According to HISS+SOC, a neutral S vacancy (next to 3 Ag and 1 Nb) in Ag6TaNbS8 (space group P-4m2) (32-atom cell) has a computed largest E<sub>g</sub> near the Fermi energy of 2.899 eV and a computed energy separation between the highest filled and lowest empty states of 2.899 eV. At the HSE06 level, Co<sub>4</sub>PtAl<sub>5</sub> (space group P4/mmm) shows an electronic density of states near the Fermi level (within about 0.2 eV) of 0.131 states/eV per atom. At the MACE-MPA-0 (machine-learned potential) level, titanium-site silver in L12 TiIr<sub>3</sub> (space group Pm-3m) (site fraction 1/8) shows a substitutional energy of 4.85 eV. According to PBEsol, Nb<sub>2</sub>Pd(100) (space group Fmmm) (9.0 Å thick layer) has a surface energy of 2.61 J m-2. According to HSE06, a neutral Se vacancy (site 1 of 6) in a sheet of Pt2SSe3 (36-atom cell) has a computed largest E<sub>g</sub> near the Fermi energy of 0.928 eV and a computed energy separation between the highest filled and lowest empty states of 0.928 eV. According to HSE03, Cs<sub>2</sub>PdS<sub>2</sub>(010) (space group Cmc2<sub>1</sub>) (12.5 Å thick layer) has an IP of 3.15 eV. At the r²SCAN level, CaAuGa (space group C2/m) shows an electronic density of states near the Fermi level (within about 0.2 eV) of 0.434 states/eV per atom. At the HISS level, MoTlOI4 (space group C2) (remark: not the ground state) shows a computed bandgap energy of 1.30 eV. At the HISS level, ZrNi2Cu (space group I4/mmm) shows an electronic density of states near the Fermi level (within about 0.4 eV) of 0.303 states/eV per atom. According to PBEsol, Hf<sub>3</sub>ZrNi<sub>4</sub>Au<sub>2</sub> (space group Amm2) has a formation energy from the elements of -0.61 eV per atom. At the HSE06 level, CeIr<sub>2</sub>Sn<sub>2</sub> (space group P4/nmm) (remark: doubtful: it includes the strain energy of another functional's geometry) shows a formation energy from the elements of -0.86 eV per atom. At the MACE-MPA-0 (machine-learned potential) level, chromium-site cobalt in Hf<sub>2</sub>CrN<sub>3</sub> (space group P-3m1) (site fraction 1/8) shows a substitutional energy of 1.00 eV. At the r2SCAN+SOC level, WMo2Ru3 (space group P-6m2) shows an electronic density of states near the Fermi level (within about 0.2 eV) of 0.809 states/eV per atom. According to vdW-DF3-opt2, Ti<sub>6</sub>Zn<sub>5</sub>CoN<sub>2</sub> (space group Imma) (distant pair) has an electronic density of states near the Fermi level (within about 0.4 eV) of 0.775 states/eV per atom. According to r²SCAN, the (001) surface of IrAg2Zn8 (space group Immm) (11.3 Å film) has a mean distance to the closest neighbouring atom of 2.568 Å, a geometric slab thickness excluding atomic radii of 10.31 Å and a shortest interatomic contact of 2.531 Å. According to PBEsol, the (311) surface of L12 Ni3Ge (space group Pm-3m) (5.3 Å film) has a surface energy of 2.36 J m-2. According to r2SCAN+D3(BJ)-ATM, Hf3PtS4Te4 (space group P2/m) has an atomic volume of 27.0 Å³/atom. According to PBEsol, Fe<sub>2</sub>Co<sub>4</sub>CGe<sub>2</sub>(101) (space group I4/mmm) (8.3 Å thick layer) has a net magnetization of 0.53 μ_B/atom. According to r²SCAN, PdCoSn<sub>4</sub> (space group P4/mmm) has an atomic volume of 21.0 Å³/atom. At the PBEsol+D3 level, a neutral vacant oxygen site (site 1 of 4) in MgSn<sub>2</sub>ZnO<sub>4</sub> (space group Pm) (32-atom supercell, elemental reference states) (remark: doubtful: it includes the strain energy of another functional's geometry) shows a formation energy of 4.36 eV. According to PBEsol, InGa<sub>4</sub>P<sub>2</sub>Sb<sub>3</sub>(11-20) (space group R3m) (4.2 Å thick layer) has an IP of 5.09 eV. According to AM05, Ti<sub>3</sub>TaAl<sub>2</sub>N<sub>2</sub> (space group P3m1) has an electronic density of states near the Fermi level (within about 0.4 eV) of 0.426 states/eV per atom. At the r²SCAN level, Cs substituting for Rb in Rb2VF4 (space group I4/mmm) (1 in 8) shows a cell length a of 4.170 Å, a cell parameter along the c axis of 13.96 Å, an average bond length at the dopant site (9 nearest neighbors) of 2.994 Å and a volume change per atom of 1.531 %. According to LDA, MgAgLa<sub>4</sub>HgSn (space group Pmmm) has a formation energy from the elements of -0.42 eV per atom. At the r²SCAN level, germanium-site antimony (site 1 of 3) in Sn<sub>5</sub>Ge<sub>3</sub>Si<sub>4</sub> (space group P3m1) (site fraction 1/9) shows a cell length a of 4.210 Å, a cell parameter along the c axis of 21.12 Å, an average bond length at the dopant site (4 nearest neighbors) of 2.760 Å and a volume change per atom of 1.648 %. According to r²SCAN, La<sub>3</sub>Cu (space group Pnma) has an electronic density of states near the Fermi level (within about 0.4 eV) of 1.174 states/eV per atom. At the HISS level, TlHBr<sub>2</sub>(100) (space group I4/mcm) (11.0 Å thick layer) shows a computed bandgap energy of 3.89 eV. According to rVV10, CrSeI (space group P2<sub>1</sub>/m) (remark: doubtful) has a hole effective mass (harmonic mean over directions) of 1.425 mₑ. According to HSEsol, vanadium-site zirconium in L12 VIr<sub>3</sub> (x_Zr = 12.5%) has an electronic density of states near the Fermi level (within about 0.4 eV) of 0.331 states/eV per atom. At the PET-MAD-S 1.6 (machine-learned potential) level, B<sub>5</sub>P<sub>2</sub>AsSb<sub>2</sub>(100) (space group C2) (15.3 Å thick layer) shows a surface energy of 1.96 J m-2. At the HSE06 level, Cd<sub>2</sub>OS(110) (space group I-42d) (3.9 Å thick layer) shows an electron affinity χ of 3.82 eV. At the PBEsol level, Ti<sub>3</sub>TaNb<sub>2</sub>GeSi<sub>2</sub> (space group Amm2) shows an atomic volume of 15.7 Å³/atom.